Simulation summary

According to r2SCAN meta-GGA, a Ga atom (bonded to 4 O; 3.83 Å from the defect) at an O vacancy (charge 0; the missing O was bonded to 1 Ga and 2 Zn; nearest metals Zn at 1.7 Å, Ga at 1.9 Å, Zn at 2.5 Å, Zn at 3.3 Å and Ga at 3.8 Å) in low-density amorphous InGaZnO4 (5.53 g/cm³) (remark: such values missed their lab check; a learned potential made the glass; it may ionize in a larger cell) has a quadrupole coupling C_Q of ⁷¹Ga of -9.5 MHz and a field-gradient asymmetry η of 0.74.

According to r2SCAN meta-GGA, a Ga atom (bonded to 5 O; to 4 O without the defect; 2.91 Å from the defect) at interstitial H (charge -1; as H on metal; nearest metals Ga at 1.5 Å, Ga at 1.9 Å, Ga at 2.9 Å, Ga at 3.2 Å and Ga at 3.3 Å) in amorphous Ga2O3 (a-Ga2O3) (remark: such values missed their lab check; a learned potential made the glass; usually not the lowest form at this charge) has a quadrupole coupling C_Q of ⁷¹Ga of 11.4 MHz and a field-gradient asymmetry η of 0.24.